{"formula": "the reaction CHCHCCH* + O* → CHCCHC* + OH* on Ru(10-15)", "xc": "RPBE//rev-vdW-DF2", "activation barrier from the separately adsorbed reactants [eV]": 1.32}
{"formula": "step in which adsorbed MoO(C2H5)Cl2 and adsorbed H react to give adsorbed MoOCl2 and adsorbed C2H6 on Mo(110)", "xc": "RPBE//rev-vdW-DF2", "remark": "the saddle is only one stage's, and another may be higher; DFT didn't follow the whole path", "activation barrier from the separately adsorbed reactants [eV]": 1.34}